First-principles data

At the PET-OMAD-S (machine-learned potential) level, rhombohedral ordered Cd0.5Zn0.5Te (R3m) shows a volume of 31 Å³/atom.
According to DFT (PBEsol), As substituting for S (next to 1 Cd and 3 Mg) in Cd2MgS3 (P3m1) (1 in 12) has a net spin moment of the cell of 0.998 μB and a largest spin moment on one atom of 0.289 μB.